CoPtNi$_6$ in P$\bar{6}$m2, neutral interstitial hydrogen (H$_\text{i}$), 24-atom simulation cell, with respect to the elemental phases
functional: HSE06
remark: doubtful: it includes the strain energy of another functional's geometry
energy of formation: -0.44 eV

VSn$_3$S$_8$ in R$\bar{3}$m, neutral antisite tin on the sulfur sublattice (Sn$_\text{S}$) (next to 2 Sn and 1 V), 24-atom simulation cell, with respect to the elemental phases
functional: MACE-MPA-0 (machine-learned potential)
energy of formation: 0.52 eV

Mo3VS6Se2 in P3m1, neutral S-on-Se antisite (site 1 of 2), 36-atom cell, from the pure elements
functional: r2SCAN
remark: doubtful: it includes the strain energy of another functional's geometry
energy of formation: -0.49 eV

YPdAuIn in F-43m, neutral Pd vacancy, 32-atom cell, from the pure elements
functional: r2SCAN
energy of formation: 0.85 eV

SrPtAl$_6$ in P4/mmm, neutral strontium vacancy (V$_\text{Sr}$), 32-atom simulation cell, with respect to the elemental phases
functional: r²SCAN+SOC
remark: doubtful: it includes the strain energy of another functional's geometry
energy of formation: 3.08 eV

Ag1 Ba6 N1 in R-3, rhombohedral, neutral C interstitial defect, 32-atom simulation cell, with respect to the elemental phases
functional: r²SCAN+SOC
remark: doubtful: it includes the strain energy of another functional's geometry
energy of formation: -0.25 eV

Mn$_2$FePt$_2$Ni$_7$ in Cmmm, neutral antisite nickel on the manganese sublattice (Ni$_\text{Mn}$), 24-atom simulation cell, with respect to the elemental phases
functional: HSE06
remark: doubtful: it includes the strain energy of another functional's geometry
energy of formation: 0.87 eV

VSnPtS$_6$ in Cm, neutral vanadium self-interstitial, 27-atom simulation cell, with respect to the elemental phases
functional: r²SCAN+D3(BJ)
remark: doubtful: it includes the strain energy of another functional's geometry
energy of formation: -3.04 eV

CaCr2B6 in Immm, neutral B vacancy (site 1 of 2), 27-atom cell, from the pure elements
functional: r2SCAN
energy of formation: 1.71 eV

orthorhombic MnNiGe, neutral nickel vacancy (V$_\text{Ni}$), 24-atom simulation cell, with respect to the elemental phases
functional: PBEsol
energy of formation: 1.13 eV

Sc4AsTe4 in C2/m, neutral Te vacancy (5-fold site), 27-atom cell, from the pure elements
functional: PET-MAD-S 1.6 (machine-learned potential)
energy of formation: 3.82 eV

Sc$_2$Cu$_3$Al in P6$_3$/mmc, neutral aluminum vacancy (V$_\text{Al}$), 36-atom simulation cell, with respect to the elemental phases
functional: BEEF-vdW
remark: doubtful: it includes the strain energy of another functional's geometry
energy of formation: 2.30 eV

Ba$_2$ZrS$_2$Te$_2$ in I4/mmm, neutral tellurium self-interstitial (Te$_\text{i}$), 35-atom simulation cell, with respect to the elemental phases
functional: PBEsol
energy of formation: 1.18 eV

RuCo2CuAl4 in R-3m, neutral Co vacancy, 32-atom cell, from the pure elements
functional: SevenNet-l3i5 (machine-learned potential)
energy of formation: 0.59 eV

HfSn$_2$GeO$_8$ in Immm, neutral antisite germanium on the tin sublattice (Ge$_\text{Sn}$), 24-atom simulation cell, with respect to the elemental phases
functional: HSE06
remark: doubtful: it includes the strain energy of another functional's geometry
energy of formation: 0.57 eV

Y$_2$Sc$_3$InN$_6$ in Pmm2, neutral antisite scandium on the yttrium sublattice (Sc$_\text{Y}$) (site 2 of 2), 24-atom simulation cell, with respect to the elemental phases
functional: r2SCAN
energy of formation: -0.43 eV

Zr$_5$Sb$_3$P in P6$_3$/mcm, neutral antimony vacancy (V$_\text{Sb}$), 36-atom simulation cell, with respect to the elemental phases
functional: r2SCAN
energy of formation: 3.08 eV

Al$_3$B$_2$N$_5$ in R3m, neutral nitrogen vacancy (V$_\text{N}$) (site 2 of 5), 40-atom simulation cell, with respect to the elemental phases
functional: rMS-RPBEl
remark: doubtful: it includes the strain energy of another functional's geometry
energy of formation: 3.93 eV

Co$_3$Te$_4$ in R$\bar{3}$m, neutral cobalt self-interstitial (Co$_\text{i}$), supercell of 28 atoms, under cobalt-rich conditions
functional: r²SCAN+rVV10
remark: doubtful
energy of formation: 0.23 eV

Ba$_3$Ga$_5$ in P6$_3$/mmc, neutral barium vacancy (V$_\text{Ba}$) (18-fold site), supercell of 32 atoms, under gallium-rich conditions
functional: r2SCAN
energy of formation: -0.14 eV

GaAl5P3Sb3 in Pmm2, neutral Al vacancy (next to 4 P), 24-atom cell, from the pure elements
functional: PBEsol
remark: doubtful
energy of formation: 4.22 eV

Y$_6$As$_3$TeS$_2$ in C2/m, neutral yttrium vacancy (V$_\text{Y}$) (next to 3 As, 1 S and 2 Te), 36-atom simulation cell, with respect to the elemental phases
functional: r²SCAN+SOC
remark: doubtful: it includes the strain energy of another functional's geometry
energy of formation: 2.27 eV

MnPd$_2$Ga in P4/mmm, neutral antisite palladium on the manganese sublattice (Pd$_\text{Mn}$), 32-atom simulation cell, with respect to the elemental phases
functional: BEEF-vdW
remark: doubtful: it includes the strain energy of another functional's geometry
energy of formation: -0.51 eV

CsZnAs in P$\bar{6}$m2, neutral arsenic self-interstitial (As$_\text{i}$), 36-atom simulation cell, with respect to the elemental phases
functional: SOGGA
remark: doubtful: it includes the strain energy of another functional's geometry
energy of formation: 1.11 eV

HfPtSe$_2$Te$_2$, neutral hafnium vacancy (V$_\text{Hf}$) in a sheet, 36-atom simulation cell, with respect to the elemental phases
functional: PBEsol
energy of formation: 4.59 eV

Pt$_5$NiAl$_9$ in P3m1, neutral aluminum vacancy (V$_\text{Al}$) (site 8 of 9), 45-atom simulation cell, with respect to the elemental phases
functional: PBEsol
energy of formation: 2.87 eV

CdHg3SeTe3 in Amm2, neutral Se vacancy, 32-atom cell, from the pure elements
functional: HSE06
remark: doubtful: it includes the strain energy of another functional's geometry
energy of formation: 2.25 eV

GaAl$_3$PSb$_3$ in R3m, neutral aluminum vacancy (V$_\text{Al}$) (site 2 of 3), 32-atom simulation cell, with respect to the elemental phases
functional: PBEsol
energy of formation: 2.25 eV

MgLa$_2$Au$_3$Ga$_4$ in P$\bar{4}$m2, neutral gallium vacancy (V$_\text{Ga}$) (site 3 of 3), 30-atom simulation cell, with respect to the elemental phases
functional: r²SCAN+SOC
remark: doubtful: it includes the strain energy of another functional's geometry
energy of formation: 1.44 eV

CsK$_2$CdF$_5$ in Immm, neutral potassium self-interstitial (K$_\text{i}$), 36-atom simulation cell, with respect to the elemental phases
functional: r2SCAN
energy of formation: 1.22 eV

B3 titanium(IV) carbide, neutral titanium vacancy (V$_\text{Ti}$), supercell of 54 atoms, under titanium-rich conditions
functional: SevenNet-0 (machine-learned potential)
energy of formation: 6.94 eV

MgRuAs in Pnma, neutral ruthenium vacancy (V$_\text{Ru}$), 24-atom simulation cell, with respect to the elemental phases
functional: PBEsol
energy of formation: 0.80 eV